{"compound": "monoclinic SnHfO4 (111)", "space_group": "P2/c", "system": "against: InP", "method": "r2SCAN", "remark": "about 0.3 eV less on a face of like energy", "semilocal ionization energy [eV]": 7.78, "χ (semilocal DFT) [eV]": 3.67}
{"compound": "Ta2MoN2", "space_group": "P4/nmm", "method": "r2SCAN", "cell volume per atom [Å3/atom]": 12}